Pt13Ag3 intermetallic [Amm2], neutral missing Ag atom (next to 2 Ag and 10 Pt), 32-atom supercell, Pt-rich conditions | GAM (remark: doubtful: it includes the strain energy of another functional's geometry) | ΔEf: 1.04 eV
Nb2RhCo intermetallic [P4/mmm], neutral missing Nb atom, 32-atom supercell, referenced to the pure elements | GGA-PBEsol (remark: doubtful) | ΔEf: 2.03 eV
Ca2Pt3CuGa4 intermetallic [P-4m2], neutral antisite Ga on the Pt sublattice (4-fold site), 30-atom supercell, referenced to the pure elements | r²SCAN | ΔEf: 1.04 eV
Cd4SSe2Te [Pma2], neutral antisite S on the Se sublattice (site 1 of 2), 32-atom supercell, referenced to the pure elements | PET-OMAD-S (machine-learned potential) | ΔEf: -0.10 eV
zirconium(II) iodide (ZrI2), neutral missing I atom (site 1 of 2) in a sheet, 36-atom supercell, I-rich conditions | r²SCAN (remark: doubtful: it includes the strain energy of another functional's geometry) | ΔEf: 3.13 eV
Sn3Pt2S8Se2 [P3m1], neutral missing S atom (site 3 of 8), 60-atom supercell, referenced to the pure elements | r2SCAN+rVV10 (remark: doubtful: it includes the strain energy of another functional's geometry) | ΔEf: 2.14 eV
Ba3ZnO4 (barium zinc oxide) [R-3c], neutral native Zn interstitial, 32-atom supercell, referenced to the pure elements | PET-OMat-S (machine-learned potential) | ΔEf: 2.58 eV
actinium sesquioxide (Ac2O3) [P-3m1], neutral missing Ac atom, 30-atom supercell, Ac-rich conditions | r2SCAN+D3(BJ) (remark: doubtful: it includes the strain energy of another functional's geometry) | ΔEf: 13.22 eV
NbMo4Pt2Cu [P-4m2], neutral Nb-on-Pt antisite, 32-atom cell, from the pure elements | rev-vdW-DF2 (remark: doubtful: it includes the strain energy of another functional's geometry) | ΔEf: 1.07 eV
CrIr2Rh [I-4m2], neutral Ir vacancy (site 1 of 2), 32-atom cell, from the pure elements | GGA-PBEsol | ΔEf: 2.48 eV
Cu2Cr3SbSe8 [R-3m], neutral missing Se atom (next to 2 Cr, 1 Cu and 1 Sb), 28-atom supercell, referenced to the pure elements | r²SCAN | ΔEf: 2.01 eV
CaCoNiGe2 [I-4m2], neutral Ge vacancy, 25-atom cell, from the pure elements | PET-OMat-S (machine-learned potential) | ΔEf: 2.40 eV
Cd3Hg3SeTe5 [P3m1], neutral missing Cd atom (site 2 of 3), 36-atom supercell, referenced to the pure elements | r²SCAN | ΔEf: 2.77 eV
InAuAs2 (indium gold arsenide) [C2/m], neutral antisite In on the As sublattice, 36-atom supercell, referenced to the pure elements | r²SCAN | ΔEf: 0.41 eV
Cu6TaVTe8 (copper tantalum vanadium telluride) [P-4m2], neutral missing Cu atom (site 1 of 3), 32-atom supercell, referenced to the pure elements | r²SCAN | ΔEf: 0.98 eV
MgCu3Zn9 intermetallic [P-1], neutral missing Cu atom (next to 2 Cu and 8 Zn), 26-atom supercell, referenced to the pure elements | r²SCAN | ΔEf: 0.61 eV
MnFe2Pt2Ni5 intermetallic [C2/m], neutral missing Pt atom, 30-atom supercell, referenced to the pure elements | GGA-PBEsol | ΔEf: 1.96 eV
Ga3BN2As2 [Cm], neutral missing Ga atom (site 3 of 3), 32-atom supercell, referenced to the pure elements | PET-OMat-S (machine-learned potential) | ΔEf: 0.74 eV
LaZrPd6 intermetallic [P4/mmm], neutral antisite Pd on the Zr sublattice, 32-atom supercell, referenced to the pure elements | HSE (remark: doubtful: it includes the strain energy of another functional's geometry) | ΔEf: 3.75 eV
HfSiC2 [P3m1], neutral missing Hf atom (site 2 of 4), 48-atom supercell, referenced to the pure elements | GGA-PBEsol (remark: doubtful: the cell isn't fully relaxed) | ΔEf: 8.33 eV
InGa3As4 (indium gallium arsenide) [Pmm2], neutral Cu interstitial defect, 32-atom supercell, referenced to the pure elements | PET-OMat-S (machine-learned potential) | ΔEf: 1.28 eV
Hf4Nb2TiC7 (hafnium niobium titanium carbide) [Imm2], neutral missing Hf atom (site 1 of 4), 28-atom supercell, referenced to the pure elements | HSE (remark: doubtful: it includes the strain energy of another functional's geometry) | ΔEf: 8.58 eV
In6N5As [P31m], neutral missing In atom (site 3 of 3), 36-atom supercell, referenced to the pure elements | GGA-PBEsol | ΔEf: 3.08 eV
Cd3Zn2Se4Te [Imm2], neutral Te-on-Cd antisite (next to 2 Se and 2 Te), 30-atom cell, from the pure elements | GGA-PBEsol (remark: doubtful: it relaxed to a cell whose proportions differ from the given one's by over 8%) | ΔEf: 2.19 eV
NiSiP2 [P-4m2], neutral missing Si atom, 32-atom supercell, referenced to the pure elements | GGA-PBEsol | ΔEf: 2.74 eV
Pt12Pd3Ga intermetallic [P4/mmm], neutral antisite Pd on the Pt sublattice (site 4 of 5), 32-atom supercell, referenced to the pure elements | GGA-PBEsol | ΔEf: -0.04 eV
Pb6S2Se3Te [P-3m1], neutral antisite Te on the S sublattice, 48-atom supercell, referenced to the pure elements | HSE | ΔEf: 0.42 eV
Ca2TiO4 (calcium titanium oxide) [Fddd], neutral missing O atom, 28-atom supercell, referenced to the pure elements | LDA (remark: doubtful: it includes the strain energy of another functional's geometry) | ΔEf: 6.42 eV
Pb2AsI [R3m], neutral H interstitial, 28-atom cell, from the pure elements | GGA-PBEsol | ΔEf: 0.49 eV
BaPt4In intermetallic [F-43m], neutral missing Ba atom, 24-atom supercell, referenced to the pure elements | PET-MAD-S 1.6 (machine-learned potential) | ΔEf: 0.83 eV
BaCa2Ti2H14 (barium calcium titanium hydride) [I4/mmm], neutral missing Ti atom, 38-atom supercell, referenced to the pure elements | r²SCAN | ΔEf: 5.24 eV
Mg2Pd9In intermetallic [P4/mmm], neutral antisite Mg on the Pd sublattice (site 3 of 4), 24-atom supercell, referenced to the pure elements | HSE (remark: doubtful: it includes the strain energy of another functional's geometry) | ΔEf: -1.18 eV